With PBEsol ΔSCF on r²SCAN geometries, we obtain for a substitutional Sn dopant next to a substitutional Si dopant (Sn_Ge–Si_Ge) in diamond-cubic Ge in Fd-3m, #227 (at the measured lattice, charge 0, atom: Si with 3 Ge at 2.39 Å and 1 Sn at 2.55 Å, part of the defect) (remark: such values missed their lab check; one k-point can split like atoms by about 0.3 eV; the frozen core may make Si's shifts 10 to 20% too large) a Si 2p binding energy minus that of silicon substituting for germanium in charge state 0 of -0.13 eV.
Calculations on 1,2,4-triazole adsorbed on bare RuO2(110) (coverage 0.85 per nm², intact) with r²SCAN+rVV10 (remark: the slab's magnetism is unchecked; the slab's magnetism is probably much exaggerated) yield a shortest bond length between an N atom of the adsorbate and an Ru atom of the surface of 2.12 angstrom, a length of the shortest N-H···O H-bond, measured from the adsorbate H atom to the acceptor of 1.55 angstrom, a largest N-H bond length change upon adsorption of 0.049 angstrom, a largest C-N bond length change upon adsorption of -0.018 angstrom and a largest N-N bond length change upon adsorption of 0.003 angstrom.
Calculations on the reaction Ta-O + H2O → Ta-OH + H-O of one molecule with one Ta-O bond in amorphous phase of Ta2O5 (at one 1.81 Å bond picked as typical, with the attacked Ta bonded to 5 O, and the leaving O to 2 Ta at an angle of 141° to the bond) with r²SCAN on r²SCAN+rVV10 geometries (remark: barely checked against measurements; a learned potential made the glass; other bonds change too; probably about 0.2 eV too low, to judge by coupled cluster on molecules; the search is unsure in glasses with a metal; includes the molecule's move from another atom, where it may react more easily; the attacked bond doesn't fully break) yield a reaction barrier measured from the molecule's most stable state beside the bond of 1.26 eV.
Calculations on a H interstitial defect next to a substitutional N impurity at the O site (H_i–N_O) in α-quartz SiO2 (in its lowest form at each charge) with DFT-HSE06 (remark: the supercell may bias an open shell's anisotropy; not checked against measurements) yield a CTL (+1/0) referenced to the valence band edge, cell volume changed hydrostatically by -1.5% of 1.195 eV, a CTL (+1/0) referenced to the valence band edge, cell volume changed hydrostatically by +1.5% of 1.171 eV, a (+1/0) charge transition level above the VBM at -2% biaxial strain in the (001) plane of 1.243 eV, a (+1/0) charge transition level above the VBM at +2% biaxial strain in the (001) plane of 1.107 eV, a Fermi level above E_V at which the stable charge state changes between +1 and 0, for the lowest-energy defect orientation at -1% strain under uniaxial stress along [100] of 1.203 eV and a Fermi level above E_V at which the stable charge state changes between +1 and 0, for the lowest-energy defect orientation at +1% strain under uniaxial stress along [100] of 1.157 eV.
With LC-ωPBE-D3(BJ)/SMD//B3LYP-D4, we obtain for the aqueous cleavage of the Si-O bond of Si(OH)2-O in the ring Si(OH)2O(SiH2O)2 (a cluster model of strained SiO2) by F⁻ (3 further explicit waters, etchant at 1 mol/L, associative path) (remark: this method missed its lab check; the change with temperature is unreliable) a log10 of the Eyring rate constant per bond (s⁻¹) at 80 °C and 1 M etchant of 3.0.
Calculations on a Ga atom (neighbours O at 1.79, 1.83, 1.83 and 1.89 Å; nearest metal Ga at 3.08 Å; 3.79 Å from the defect) at interstitial H (charge +1; as a hydroxyl; nearest metals Ga at 2.4 Å, Zn at 2.5 Å, In at 2.7 Å, Ga at 2.8 Å and In at 3.1 Å) in InGaZnO4 (amorphous) with r²SCAN ΔSCF (remark: not checked against measurements; a learned potential made the glass; without the cell's charged background, about 0.2 eV higher per unit of positive charge) yield a Ga 2p XPS binding energy shift vs. the mean over Ga atoms in the defect-free film of 0.25 eV.
With LAK + Landauer transport, we obtain for the 78° (5 1 3)/(-5 2 1) asymmetric grain boundary in MnP-type NiSi (remark: the same calculation in r2SCAN missed its lab check on pure metals' clean boundaries) a RA product of 1.66 fΩ m², an electron reflection coefficient R (mean), (5 1 3) side incidence of 50.7 %, an electron reflection coefficient R (mean), (-5 2 1) side incidence of 49.7 % and a Landauer G/A of 0.3025 ×10¹⁵ S/m².
Calculations on a recoiling Si atom in Si in Fd-3m (bonded to 4 Si, 144-atom cell at 0 K, kicked along [0.78 0.26 1], 25° from pointing at a bonded neighbour, on a line that passes 0.9 Å from the Si atom 3.7 Å ahead, one trajectory after a recoil of 20.6 eV) with r²SCAN molecular dynamics yield an E_pot(t = 3.82 fs) − E_pot(perfect crystal) of 1.74 eV, an E_pot(t = 4.81 fs) − E_pot(perfect crystal) of 2.85 eV, an E_pot(t = 8.03 fs) − E_pot(perfect crystal) of 7.47 eV, an E_pot(t = 12.1 fs) − E_pot(perfect crystal) of 7.99 eV, an E_pot(t = 16.85 fs) − E_pot(perfect crystal) of 5.21 eV and an E_pot(t = 24.37 fs) − E_pot(perfect crystal) of 6.99 eV.